Calculated properties

1. Mo₂ReSSe₅ (Cm), (001) biaxial strain, ε_∥ = -2.4%, ε_⊥ = 0: HISS+SOC density of states within about 0.2 eV of the Fermi level 0.346 states/eV per atom
2. CeHSe (P6₃/mmc): MGGAC density of states within about 0.2 eV of the Fermi level 1.757 states/eV per atom, spin polarisation near the Fermi level 99.96 %, largest spin moment on one atom 0.995 μB
3. AlNiP (P-6m2), on the lattice of MgNiP: HSE06 density of states within about 0.2 eV of the Fermi level 0.328 states/eV per atom, largest spin moment on one atom 0.000 μB
4. LuRuSn (P4/nmm): HSE06 density of states within about 0.2 eV of the Fermi level 0.481 states/eV per atom
5. InP (I4/m): TM density of states within about 0.2 eV of the Fermi level 0.412 states/eV per atom
6. Cu2IrMg (P4/mmm): AM05 density of states within about 0.2 eV of the Fermi level 0.539 states/eV per atom, mean Fermi velocity 4.966 10⁵ m/s
7. Ag₂NiSn (P4/mmm): WC density of states within about 0.2 eV of the Fermi level 0.485 states/eV per atom, mean Fermi velocity 6.775 10⁵ m/s
8. Ge₄Ni₂Pd (R3̄m), (0001) plane strained biaxially by +4.5%: AM05 density of states within about 0.2 eV of the Fermi level 0.379 states/eV per atom
9. AuInPd (R3̄m): HSE06 density of states within about 0.2 eV of the Fermi level 0.309 states/eV per atom
10. L12 Co₃Ti (Pm3̄m), (110) plane strained biaxially by +2.4%: BLYP+SOC density of states within about 0.2 eV of the Fermi level 1.198 states/eV per atom, largest spin moment on one atom 1.100 μB, largest orbital moment on one atom, in size 0.061 μB
11. TaAgCu2 (P4/mmm): WC density of states within about 0.2 eV of the Fermi level 0.657 states/eV per atom, mean Fermi velocity 4.864 10⁵ m/s
12. AlGa₃La (I4mm): LDA density of states within about 0.2 eV of the Fermi level 0.354 states/eV per atom